Calculated properties

At the ωB97M-V/SMD//B3LYP-D4 level, the intermediate in the aqueous cleavage of the Si-C bond of Si(OSiH3)(OH)2-CH3 (a cluster model of a low-k organosilicate) by two HF (3 further explicit waters, etchant at 1 mol/L, its parts already together, associative path; at this point: adduct) shows a WBI of the Si–C bond to the leaving group of 0.78, a q_IAO(central Si) of 1.82 e, a partial charge on the leaving carbon from intrinsic atomic orbital analysis of -0.92 e and a Si-F WBO (newly formed bond) of 0.48.
According to ωB97M-V/SMD//B3LYP-D4, the second transition state in the aqueous cleavage of the Si-C bond of Si(OH)3-CH3 (a cluster model of a low-k organosilicate) by F⁻ (6 further explicit waters, etchant at 1 mol/L, associative path; at this point: Si-C breaks and H transfer) has a WBI of the Si–C bond to the leaving group of 0.24, a q_IAO(central Si) of 1.91 e and a partial charge on the leaving carbon from intrinsic atomic orbital analysis of -0.98 e.